{"formula": "WMoS3Se", "sg": "Pmc21", "xc": "r2SCAN+D3(BJ)-ATM", "V/N [Å3/atom]": 18.9}
{"formula": "InMg5", "sg": "Amm2, orthorhombic", "xc": "DFT (r2SCAN)", "V/N [Å3/atom]": 22.5}
{"formula": "Ge2Sn4S4TeSe", "sg": "Cm, monoclinic", "xc": "DFT-PBEsol", "V/N [Å3/atom]": 23.8}
{"formula": "NbZrHf2N4", "sg": "P-6m2, hexagonal", "xc": "PET-MAD-S 1.6 (machine-learned potential)", "V/N [Å3/atom]": 11.4}
{"formula": "In8Au3Ag", "sg": "P422, tetragonal", "xc": "DFT (LDA)", "V/N [Å3/atom]": 21.0}
{"formula": "RbBrF2", "sg": "R-3m, rhombohedral", "xc": "DFT-PBEsol", "V/N [Å3/atom]": 27.0}
{"formula": "Y4N2Br5Cl", "sg": "Cm", "xc": "SevenNet-l3i5+D3(BJ) (machine-learned potential)", "V/N [Å3/atom]": 24.6}
{"formula": "ZrSn2TeSSe4", "sg": "Cm", "xc": "r2SCAN+D3(BJ)", "V/N [Å3/atom]": 26.9}
{"formula": "CrW4V5", "sg": "P4/mmm, tetragonal", "xc": "DFT (r2SCAN)", "V/N [Å3/atom]": 14.0}
{"formula": "WTaS2Se2", "sg": "Cm, monoclinic", "xc": "r2SCAN+D3(BJ)", "V/N [Å3/atom]": 19.9}
{"formula": "ZrVAg2Ga4", "sg": "P4mm", "xc": "DFT (r2SCAN)", "remark": "doubtful: the cells may be in different spin or electronic states, so their differences needn't come from the stated change", "V/N [Å3/atom]": 16.9}
{"formula": "InGaAl2O6", "sg": "C2/c", "xc": "r2SCAN+D3(BJ)-ATM", "V/N [Å3/atom]": 11.5}
{"formula": "RhIr2Cr", "sg": "I4/mmm, tetragonal", "xc": "DFT-PBEsol", "V/N [Å3/atom]": 13.3}
{"formula": "AgTbTe2", "sg": "P-42_1m, tetragonal", "xc": "DFT-PBEsol", "remark": "not the ground state", "V/N [Å3/atom]": 28.4}
{"formula": "Al4NiCo2Ru", "sg": "P4/mmm, tetragonal", "xc": "DFT (LDA)", "V/N [Å3/atom]": 11.6}
{"formula": "MgLaCuP2", "sg": "P3m1", "xc": "hybrid DFT (HSE06)", "V/N [Å3/atom]": 20.6}